Simulation summary

Mg$_{2}$FeTaO$_{6}$ (space group No. 146), point defect Cl$_{\mathrm{O}}$ (site 1 of 2), x_Cl = 2.38% / r2SCAN+rVV10 (remark: not the ground state) / cell spin magnetic moment: 34 μ_B / maximum local spin moment: 3.977 μ_B
In$_{2}$Al$_{5}$Sb$_{7}$ (space group No. 119), point defect V$_{\mathrm{In}}^{0}$, 28 atoms per supercell / PBEsol (remark: doubtful) / cell spin magnetic moment: 0.247 μ_B / maximum local spin moment: 0.021 μ_B
TaO$_{2}$F (space group No. 46), point defect Mo$_{\mathrm{Ta}}$, 1 of 8 replaced / LDA+U (remark: doubtful: the moment doesn't fit the electron count, so bands are partly filled on this k-mesh) / cell spin magnetic moment: 0.708 μ_B / maximum local spin moment: 0.384 μ_B
LiZrPdIn (space group No. 216), point defect Zr$_{\mathrm{Li}}^{0}$, 32 atoms per supercell / r2SCAN / cell spin magnetic moment: 3 μ_B / maximum local spin moment: 1.183 μ_B
InGa3Se3S (space group R3m), neutral Ga-on-Se antisite (site 1 of 3), 32-atom cell / r2SCAN+D3(BJ) (remark: doubtful: the moment doesn't fit the electron count, so bands are partly filled on this k-mesh) / cell spin magnetic moment: 0.778 μ_B / maximum local spin moment: 0.141 μ_B
SbTe (space group No. 164), point defect Cr$_{\mathrm{Sb}}$ (site 3 of 3), 1 of 18 replaced / PBEsol+SOC / cell spin magnetic moment: 2.982 μ_B / maximum local spin moment: 3.327 μ_B / largest magnitude of the atomic orbital moment μ$_{L}$: 0.011 μ_B
AuCrMn2N (space group P2), substitutional silver on the gold site (Ag_Au), 1 in every 6 substituted / HSE06 / cell spin magnetic moment: 0.067 μ_B / maximum local spin moment: 3.900 μ_B
MgP$_{4}$ (space group No. 14), point defect Sn$_{\mathrm{P}}$ (4-fold site), 1 of 32 replaced / PBEsol / cell spin magnetic moment: 0.926 μ_B / maximum local spin moment: 0.150 μ_B